At the HSE level, an O atom (bonded to 4 Al at 1.88 to 1.97 Å; 2.6 Å into the amorphous Al2O3 from the interface) in a stack of Al2O3/cation-terminated In0.5Ga0.5As(001) (remark: one small model of the interface; the alloy is an ordered stand-in) shows an O IAO charge (ground state) of -0.86 e.